Computed values

r²SCAN, for the best-conducting or the mean polarisation predicts that MgPdSb [P63mc, no. 186] has an energy of the lowest plasmon for the best-conducting or the mean polarisation of 2.05 eV. r²SCAN, for the best-conducting or the mean polarisation gives K2BaPt3P3 [P-6m2, no. 187] (remark: above a zero of ε1 at 1.39 eV that is too damped to count) an energy of the lowest plasmon for the best-conducting or the mean polarisation of 4.05 eV.